Ir3Ge4 in R-3m by PBEsol => ΔE_f -0.25 eV/atom
Mo3Ru3AgAl in Pmm2 by TM => ΔE_f 0.18 eV/atom
Ca2HfBiO6 in R3 by MACE-MPA-0 (machine-learned potential) => ΔE_f -2.76 eV/atom
Cd3BeSSe3 in P3m1 by WC => ΔE_f -0.53 eV/atom
LiSr2CuO4 in P4/mmm by MACE-MPA-0 (machine-learned potential) => ΔE_f -2.07 eV/atom
MoIrCu2Al2 in Fmm2 by PET-OMat-S (machine-learned potential) => ΔE_f -0.12 eV/atom
MgC4O4 in I41/amd by PBEsol => ΔE_f -0.99 eV/atom
Hg3STe2 in P1 by r2SCAN => ΔE_f -0.16 eV/atom
BeCuGaSe3 in Cc by PET-OMat-S+D3(BJ) (machine-learned potential) => ΔE_f -0.52 eV/atom
Cd2Hg2Te3S in P1 by r²SCAN+D3(BJ) (remark: doubtful: it includes the strain energy of another functional's geometry) => ΔE_f -0.37 eV/atom
Zn7STe6 in R-3m by PET-OMAD-S (machine-learned potential) => ΔE_f -0.20 eV/atom
AgAlPbTe4 in I-4 by r2SCAN => ΔE_f -0.27 eV/atom